{"formula": "NbTeSe", "sg": "P-3m1, trigonal", "case": "(0001) facet", "xc": "r2SCAN+rVV10", "work function φ [eV]": 5.1}
{"formula": "Ca2NiSi3", "sg": "P6/mmm", "case": "(20-21) surface, no spin", "xc": "DFT (r2SCAN)", "work function φ [eV]": 3.8}
{"formula": "NbTe4", "sg": "P4/mcc, tetragonal", "case": "(210) facet", "xc": "r2SCAN+rVV10", "work function φ [eV]": 4.2}
{"formula": "ZrIrAu", "sg": "Cmcm", "case": "(110) surface", "xc": "DFT (r2SCAN)", "work function φ [eV]": 4.4}
{"formula": "Pb3Y2O2", "sg": "I4/mmm, tetragonal", "case": "(105) facet", "xc": "DFT (r2SCAN)", "work function φ [eV]": 3.4}
{"formula": "Re2Ti", "sg": "I4/mmm, tetragonal", "case": "(110) facet", "xc": "DFT (r2SCAN)", "work function φ [eV]": 4.6}
{"formula": "Pt3Sn", "sg": "P63/mmc", "case": "(10-11) surface", "xc": "DFT (r2SCAN)", "work function φ [eV]": 4.9}
{"formula": "NiWTi2", "sg": "Fm-3m, cubic", "case": "(221) facet, no spin", "xc": "DFT (r2SCAN)", "work function φ [eV]": 4.1}
{"formula": "Nb2TaB6", "sg": "P6/mmm, hexagonal", "case": "(11-21) facet", "xc": "DFT (r2SCAN)", "work function φ [eV]": 4.4}
{"formula": "Al3Fe", "sg": "P42/mnm, tetragonal", "case": "(111) facet, no spin", "xc": "DFT (r2SCAN)", "work function φ [eV]": 4.2}
{"formula": "Zr2BS", "sg": "P63/mmc, hexagonal", "case": "(10-12) facet", "xc": "DFT (r2SCAN)", "work function φ [eV]": 2.9}
{"formula": "Rh4Y5", "sg": "Pnma, orthorhombic", "case": "(120) facet", "xc": "DFT (r2SCAN)", "work function φ [eV]": 3.2}
{"formula": "Ta2C", "sg": "P63mc, hexagonal", "case": "(10-10) facet", "xc": "DFT-PBEsol", "work function φ [eV]": 4.3}
{"formula": "Ni4YSi", "sg": "Cmmm, orthorhombic", "case": "(201) facet, no spin", "xc": "DFT (r2SCAN)", "work function φ [eV]": 4.2}
{"formula": "alpha-Ce", "sg": "Fm-3m, cubic", "case": "(100) facet", "experiment": "Ce (fcc, Fm-3m): work function 2.9 eV", "xc": "DFT (r2SCAN)", "work function φ [eV]": 3.2}
{"formula": "ZrGeSi", "sg": "I41/amd, tetragonal", "case": "(106) facet", "xc": "DFT (r2SCAN)", "work function φ [eV]": 4.3}
{"formula": "Cu3O4", "sg": "P-1, triclinic", "case": "(111) facet", "xc": "DFT (r2SCAN)", "work function φ [eV]": 6.3}
{"formula": "CoRbSe2", "sg": "C2/c, monoclinic", "case": "(130) facet", "xc": "r2SCAN+rVV10", "work function φ [eV]": 4.3}
{"formula": "Y2Os3Ir", "sg": "R-3m", "case": "(01-12) surface", "xc": "DFT (r2SCAN)", "work function φ [eV]": 3.9}
{"formula": "Ni3Ga2Al2", "sg": "I4/mmm", "case": "(112) surface, no spin", "xc": "DFT (r2SCAN)", "work function φ [eV]": 4.8}
{"formula": "Ru2TaZr", "sg": "Fm-3m, cubic", "case": "(331) facet", "xc": "r2SCAN+rVV10", "work function φ [eV]": 3.8}
{"formula": "Mo6C5", "sg": "P63/mmc, hexagonal", "case": "(10-10) facet", "xc": "DFT (r2SCAN)", "work function φ [eV]": 5.0}
{"formula": "LaNiSi2", "sg": "Cmcm", "case": "(100) surface, no spin", "xc": "DFT (r2SCAN)", "work function φ [eV]": 3.8}
{"formula": "AgHf16C12S8", "sg": "P-3m1, trigonal", "case": "(0001) facet", "xc": "DFT (r2SCAN)", "work function φ [eV]": 5.1}
{"formula": "YFeAl2", "sg": "Cmcm", "case": "(010) surface", "xc": "DFT (r2SCAN)", "work function φ [eV]": 2.8}
{"formula": "Pa5N7Te3", "sg": "P4/nmm", "case": "(001) surface", "xc": "DFT (r2SCAN)", "work function φ [eV]": 5.9}
{"formula": "Al2V5C3", "sg": "R-3m, rhombohedral", "case": "(01-12) facet", "xc": "DFT (r2SCAN)", "work function φ [eV]": 4.3}
{"formula": "Sc3Lu2O7", "sg": "C2/m, monoclinic", "case": "(101) facet", "xc": "DFT-PBEsol", "work function φ [eV]": 3.2}
{"formula": "TaSe3", "sg": "P21/m", "case": "(10-1) surface", "xc": "r2SCAN+rVV10", "work function φ [eV]": 5.2}
{"formula": "In4RuSr", "sg": "Pmma, orthorhombic", "case": "(101) facet", "xc": "DFT (r2SCAN)", "work function φ [eV]": 3.5}
{"formula": "MnThAs2", "sg": "P-3m1, trigonal", "case": "(01-11) facet", "xc": "DFT (r2SCAN)", "work function φ [eV]": 3.9}
{"formula": "Au4Ti2N", "sg": "P-3m1, trigonal", "case": "(0001) facet", "xc": "DFT (r2SCAN)", "work function φ [eV]": 4.9}